DFT results

* Se1 Sn1 Te1 Zn1 (Pmn21): r²SCAN+rVV10 formation energy from the elements -0.4 eV atom⁻¹
* Ra3 Se4 Sr1 (Cmmm): r²SCAN formation energy from the elements -2.3 eV atom⁻¹
* Ca2 Cd1 Se2 Te4 Zn3 (C2): r²SCAN formation energy from the elements -1.0 eV atom⁻¹
* Ag1 Ni1 Ru1 Ta1 (Pmmm): MACE-MPA-0 (machine-learned potential) formation energy from the elements 0.0 eV atom⁻¹